crystal, case, method, remark, result
underdense amorphous InGaZnO4 of density 4.75 g/cm³, "O atom (bonded to 2 In and 1 Zn; 3.20 Å from the defect) at an O vacancy holding one H (charge -1; as H on metal; the missing O was bonded to 2 In and 1 Ga; nearest metals Ga at 1.9 Å, In at 2.0 Å, In at 3.1 Å, Zn at 3.1 Å and In at 3.8 Å)", r²SCAN, "such values missed their lab check; a learned potential made the glass; it may ionize in a larger cell; metals trap two of the electrons, and in HSE06 such forms are almost never as stable as charge +1; the sign means little, as η is near 1", NQCC C_Q for ¹⁷O 3.61 MHz; asymmetry η_Q of the quadrupole coupling tensor 0.90
a-In–Ga–Zn–O with cation ratio In:Ga:Zn = 1:1:2, "O atom (bonded to 1 In, 1 Ga and 2 Zn; 3.37 Å from the defect) at an O vacancy holding two H (charge +2; as one H on metal and a hydroxyl; the missing O was bonded to 2 In and 2 Zn; nearest metals In at 2.0 Å, Zn at 2.5 Å, In at 2.8 Å, Zn at 3.1 Å and Zn at 3.5 Å)", LAK on r2SCAN geometries, such values missed their lab check; a learned potential made the glass, NQCC C_Q for ¹⁷O 3.99 MHz
amorphous In-Ga-Zn oxide (In:Ga:Zn = 5:1:6), "O atom (bonded to 1 In and 3 Zn; 2.55 Å from the defect) at an O vacancy holding two H (charge +2; as one H on metal and a hydroxyl; the missing O was bonded to 1 In and 3 Zn; nearest metals Zn at 1.8 Å, In at 2.0 Å, Zn at 2.4 Å, Zn at 2.4 Å and In at 3.6 Å)", HSE06 on r2SCAN geometries, such values missed their lab check; a learned potential made the glass; includes a lasting rearrangement of the glass, NQCC C_Q for ¹⁷O 3.88 MHz